Computed values

[ωB97X-D3(BJ)] gaseous Si(O)Me2⁺, doublet, cation of: dimethyloxosilicon: Hirshfeld charge on the Si atom = 0.76 e, Hirshfeld charge on the O atom = -0.08 e, Hirshfeld charge on each methyl ligand = 0.16 e, Hirshfeld spin population on the Si atom = 0.04, Hirshfeld spin population on the O atom = 0.88, Hirshfeld spin population on each methyl ligand = 0.04
[ωB97X-D3(BJ)] gaseous SiMe(OMe)⁻, doublet, anion of: methoxo(methyl)silicon (remark: more diffuse functions might bind the anion more; the ion is at best metastable): Hirshfeld charge on the Si atom = -0.34 e, Hirshfeld charge on the methyl ligand = -0.29 e, Hirshfeld charge on the methoxo ligand = -0.37 e, Hirshfeld spin population on the Si atom = 0.79, Hirshfeld spin population on the methyl ligand = 0.10, Hirshfeld spin population on the methoxo ligand = 0.11
[ωB97X-D3(BJ)] gaseous SiHMe3, name: trimethylsilane: Hirshfeld charge on the Si atom = 0.36 e, Hirshfeld charge on the lone H on the central Si = -0.10 e, Hirshfeld charge on each methyl ligand = -0.09 e
[ωB97X-D3(BJ)] gaseous SiF(OMe)3, name: fluorotrimethoxysilane: Hirshfeld charge on the Si atom = 0.57 e, Hirshfeld charge on the F atom = -0.21 e, Hirshfeld charge on each methoxo ligand = -0.12 e
[ωB97X-D3(BJ)] gaseous SiH2(NMe3)⁺, doublet, cation of: dihydrido(trimethylamine)silicon: Hirshfeld charge on the Si atom = 0.41 e, Hirshfeld charge on each lone H on the central Si = -0.03 e, Hirshfeld charge on the trimethylamine ligand = 0.64 e, Hirshfeld spin population on the Si atom = 0.79, Hirshfeld spin population on each lone H on the central Si = 0.05, Hirshfeld spin population on the trimethylamine ligand = 0.1
[ωB97X-D3(BJ)] gaseous SiH2(OMe)2, name: dimethoxysilane: Hirshfeld charge on the Si atom = 0.44 e, Hirshfeld charge on each lone H on the central Si = -0.08 e, Hirshfeld charge on each methoxo ligand = -0.14 e
[ωB97X-D3(BJ)] gaseous SiCl2(PMe3)⁻, doublet, anion of: dichloro(trimethylphosphine)silicon: Hirshfeld charge on the Si atom = -0.16 e, least positive Hirshfeld charge on one Cl atom = -0.52 e, most positive Hirshfeld charge on one Cl atom = -0.40 e, Hirshfeld charge on the trimethylphosphine ligand = 0.08 e, Hirshfeld spin population on the Si atom = 0.72, lowest Hirshfeld spin population on one Cl atom = 0.03
[ωB97X-D3(BJ)] gaseous SiCl(NHMe)⁻, doublet, anion of: chloro(methylamido)silicon: Hirshfeld charge on the Si atom = -0.27 e, Hirshfeld charge on the Cl atom = -0.41 e, Hirshfeld charge on the methylamido ligand = -0.32 e, Hirshfeld spin population on the Si atom = 0.81, Hirshfeld spin population on the Cl atom = 0.07, Hirshfeld spin population on the methylamido ligand = 0.12